DFT results

- PtSTe (P-3m1), neutral point defect V_{Pt} (next to 6 Te), 24-atom supercell: DFT (LDA) mean density of states in a window of roughly ±0.4 eV centred on E_F 0.306 states/eV per atom
- CuS (Cmcm): DFT (LDA) mean density of states in a window of roughly ±0.4 eV centred on E_F 0.292 states/eV per atom
- hexagonal HfB2, neutral point defect V_{B}, 24-atom supercell: DFT-PBE mean density of states in a window of roughly ±0.4 eV centred on E_F 0.237 states/eV per atom
- rock-salt SnP, point defect Ge_{P}, substituted fraction x = 1/16: DFT-PBE mean density of states in a window of roughly ±0.4 eV centred on E_F 0.331 states/eV per atom
- Ti2NbMoN4 (P-3m1), neutral point defect V_{N} (next to 3 Nb and 3 Ti), 32-atom supercell: DFT-PBEsol mean density of states in a window of roughly ±0.4 eV centred on E_F 0.581 states/eV per atom
- Ge11Si4C (Pm), neutral point defect V_{Ge} (site 7 of 11), 32-atom supercell: DFT-PBEsol mean density of states in a window of roughly ±0.4 eV centred on E_F 0.080 states/eV per atom
- SrPdZnSi2 (I-4m2), Au substituting for Zn, 1 in 5: DFT-PBE mean density of states in a window of roughly ±0.4 eV centred on E_F 0.345 states/eV per atom
- TiV4Si3 (I4/mcm): DFT (r2SCAN) mean density of states in a window of roughly ±0.4 eV centred on E_F 0.783 states/eV per atom
- NbW2ZrSi4 (Pm): DFT (r2SCAN) mean density of states in a window of roughly ±0.4 eV centred on E_F 0.491 states/eV per atom
- cubic Laves phase MgZn2, neutral point defect V_{Mg}, 24-atom supercell: PW91 (remark: doubtful) mean density of states in a window of roughly ±0.4 eV centred on E_F 0.287 states/eV per atom
- Hf3Ti2Ga3 (P63/mcm), neutral Ti vacancy, 32-atom cell: DFT (r2SCAN) mean density of states in a window of roughly ±0.4 eV centred on E_F 0.816 states/eV per atom
- SiMoN2 (P3m1): DFT-PBE mean density of states in a window of roughly ±0.4 eV centred on E_F 0.130 states/eV per atom
- Mo6SbS8 (R-3), point defect Cl_{S} (next to 4 Mo), doped with 6.25% chlorine: rev-vdW-DF2 (remark: doubtful) mean density of states in a window of roughly ±0.4 eV centred on E_F 0.342 states/eV per atom
- WHf2MoSe8 (Pmm2): rev-vdW-DF2 mean density of states in a window of roughly ±0.4 eV centred on E_F 0.540 states/eV per atom, excess enthalpy over a mechanical mixture of Pmm2 WMo3Se8 and Pmm2 WHf3Se8 51.51 meV per atom
- ordered Ta0.5Nb0.5C (R-3m), neutral point defect V_{Ta}, 28-atom supercell: DFT-PBE mean density of states in a window of roughly ±0.4 eV centred on E_F 0.288 states/eV per atom
- Ga2AlPSb2 (P3m1), point defect As_{Sb} (next to 1 Al and 3 Ga), substituted fraction x = 1/8: PBEsol+D3 mean density of states in a window of roughly ±0.4 eV centred on E_F 0.054 states/eV per atom